With DFT-HSE06, we obtain for a (100)-oriented PtZr$_2$Si$_2$ surface [P4/mbm, no. 127] (6.3-Å-thick slab) an ionization potential (IP) of 3.93 eV.
Calculations on a Ga$_{\mathrm{Si}}$ center in modified spinel Zn$_2$SiO$_4$ (site fraction 1/4) with DFT-r2SCAN (remark: doubtful) yield a total spin moment per cell of 0.500 μ_B and a maximum site-projected spin moment of 0.091 μ_B.
Calculations on TaIr7 [Fm-3m] with r2SCAN+SOC yield a density of electronic states g(E) within roughly 0.4 eV on either side of the Fermi level of 0.717 states/eV per atom.
With DFT-HSE06, we obtain for a Si$_{\mathrm{As}}$ center (next to 3 Al and 1 B) in AlB$_2$As$_3$ [P3m1, no. 156] (site fraction 1/27) a calculated largest E$_g$ near the Fermi energy of 0.478 eV and a calculated energy gap between occupied and unoccupied states of 0.000 eV.
Calculations on a (110)-oriented VRb$_2$F$_2$Cl$_4$ surface [C2/m, no. 12] (11.2-Å-thick slab) with LDA+U (remark: doubtful: it includes the strain energy of another functional's geometry) yield a surface energy σ of 0.13 J/m^2.
Calculations on a (100)-oriented In$_2$Au$_2$La surface [I4/mmm, no. 139] (8.7-Å-thick slab) with vdW-DF2 (remark: doubtful: it includes the strain energy of another functional's geometry) yield a surface energy σ of 0.58 J/m^2.
Calculations on a Hf$_{\mathrm{Pt}}$ center (site 2 of 2) in Pt$_3$VTe$_8$ [P$\bar{3}$m1, no. 164] (site fraction 1/9) with rVV10 yield a unit-cell edge length a of 4.062 Å, a c lattice constant of 23.10 Å, an average distance from the dopant site to its 6 nearest neighbors of 2.899 Å and a relative variation of the volume per atom of 2.339 %.
Calculations on Br substituting for At (2-fold site) in a sheet of LaAt3 (1 in 24) with DFT-r2SCAN yield an energy of substitution of -0.80 eV.